| crystal | symmetry | case | functional | remark | substitutional energy [eV] |
|---|---|---|---|---|---|
| La₂ZnGa₃Al₄ | P4̄m2 | Hg_Ga defect (5-fold site), 1 in 12 | HSE06 | - | -0.04 |
| Mg₃BN₃ | P4/mmm | Mn_B defect, 1 in 8 | PBEsol | - | 3.04 |
| Hg₂SnSiAs₄ | I4̄ | Al_Hg defect (site 2 of 2), 1 in 8 | HSE06 | doubtful: it includes the strain energy of another functional's geometry | -0.10 |
| orthorhombic SiSe₂ | - | Be_Si defect, 1 in 12 | mBEEF | doubtful: it includes the strain energy of another functional's geometry | 2.14 |
| Se₂S | P2₁ | Cl_Se defect (site 2 of 2), 1 in 24 | HSE06+D3(BJ) | doubtful: it includes the strain energy of another functional's geometry | 0.77 |
| Ta₂Si | I4/mcm | W_Si defect, 1 in 8 | r2SCAN | - | 3.32 |
| NiAs-type TiSe | P63/mmc | Zr substituting for Ti, 1 in 18 | r2SCAN | - | -0.23 |
| BaYAgS2Se | Cmcm | Sb substituting for Se, 1 in 6 | r2SCAN | - | 3.09 |
| CaTi2O4 | Cmcm | Ba substituting for Ca, 1 in 6 | r2SCAN+SOC | doubtful: it includes the strain energy of another functional's geometry | 2.03 |
| monoclinic Ga2S3 | Cc | Re substituting for Ga (site 2 of 2), 1 in 12 | HSE06 | - | 3.37 |
| WMoRu₅Co | Amm2 | Pd_Co defect, 1 in 4 | HSE06 | - | -0.99 |
| Ti₂Pd₉Al | P4/mmm | Ga_Al defect, 1 in 4 | PET-OMAD-S (machine-learned potential) | - | 0.56 |
| Zr₃C₂Sn | P6₃/mmc | Hf_Zr defect (3-fold site), 1 in 18 | MS-PBEl | doubtful: it includes the strain energy of another functional's geometry | 0.07 |
| AgP₂F₁₂ | - | As_P defect in a sheet, 1 in 6 | PBEsol | - | 3.04 |
| palmierite-type Ba₃Nb₂O₈ | - | Sn_Nb defect, 1 in 4 | LAK | doubtful: it includes the strain energy of another functional's geometry | 6.90 |
| Heusler NbRu₂Al | - | Ag_Nb defect, 1 in 8 | PBEsol | - | 3.02 |